Calculated properties

Formula, Symmetry, Case, Theory, Remark, Result
trigonal Te, P3121, -1% biaxial strain in the (0001) plane, CHGNet 0.3.0 (machine-learned potential), doubtful: it relaxed to a cell whose proportions differ from the given one's by over 8%, strain energy 0.420 meV per atom; mean biaxial stress (tension positive) -0.172 GPa
trigonal Pb3Ge5, No. 156, -, DFT (PBE), -, enthalpy of formation 0.2 eV/atom
trigonal LaScAl2O6, No. 164, "+1% (10-10) biaxial strain, out-of-plane dimension fixed", DFT (r2SCAN), -, direction-averaged hole mass mh (harmonic mean) 1.743 m_0; strain energy 3.052 meV per atom; mean biaxial stress (tension positive) 4.040 GPa
hexagonal Al3V3N8, No. 174, +0.75% [1-100]/[0001] shear strain, DFT (LDA), -, strain energy 0.095 meV per atom; shearing stress (τ) 0.324 GPa
monoclinic In4AlGaSe3S3, No. 8, +2% equibiaxial strain in (001), PBE+D3(BJ), -, longest Se–neighbour distance in the first coordination sphere 2.694 Å; out-of-plane strain ε⊥ for the (001) orientation -4.416 %
orthorhombic Rb2NbPAs, No. 71, -, DFT (PBEsol), -, enthalpy of formation 0.0 eV/atom
tetragonal Ca4SbI5, No. 139, -, PET-OMAD-S+D3(BJ) (machine-learned potential), doubtful: the cell is unstable against strain in DFT, c11 75.63 GPa; c12 6.70 GPa; c13 3.09 GPa; c33 36.65 GPa; c44 -2.21 GPa
orthorhombic In2AlN3, No. 71, -, DFT (LDA), doubtful, me* 0.25 m_0